Calculated properties

Task: estimate the DFT (PBEsol) result for a (100) film of TiFePt2 (about 8 Å thick ({110} on the underlying tetragonal axes), with Ni for the outermost Fe) (remark: doubtful).
Answer: work function 4.70 eV

Q: What does r2SCAN meta-GGA give for a ScNi$_2$Sb(1 1 0) slab (No. 225) (8.7 Å slab)?
A: The work function is 3.74 eV.

Q: What does DFT (PBEsol) give for a La$_4$PdAg$_3$(1 1 0) slab (No. 123) (7.9 Å slab)?
A: The work function is 2.98 eV.

Task: estimate the r2SCAN meta-GGA result for a Rh$_2$Sn(0 0 1) slab (No. 62) (4.0 Å slab).
Answer: work function 4.61 eV

Q: What does HSE06 hybrid DFT give for a MoCo$_3$Ni$_4$(1 0 0) slab (No. 139) (5.2 Å slab) (remark: doubtful)?
A: The work function is 4.35 eV.

Q: What does HISS give for an Y$_5$NiAu$_4$(1 0 1) slab (No. 123) (13.8 Å slab)?
A: The work function is 3.49 eV.

Q: What does r2SCAN meta-GGA give for an Ag$_4$CuAl$_3$(1 1 0) slab (No. 10) (4.9 Å slab)?
A: The work function is 4.46 eV.

Task: estimate the BLYP result for a ScFeIrRh(1 1 0) slab (No. 216) (8.7 Å slab).
Answer: work function 3.47 eV